Computed values

Q: What does r2SCAN+rVV10 give for an N atom (in C11H24N3Zr; bonded to 2 C and Zr) of reacted ZrCp(NMe2)3 (turned into C11H24N3Zr (with H from the slab, on Hf and O)) on OH-terminated m-HfO2(001) (7.6 bridging OH nm⁻²) (adsorbed at an areal density of 0.95/nm²) (remark: other products may be lower)?
A: The smallest bond length d(N–C) is 1.44 Å, the longest N–C bond length is 1.45 Å, the length of the N–Zr bond is 2.07 Å and the height h above the top non-H atom of the adsorbate-free slab is 3.6 Å.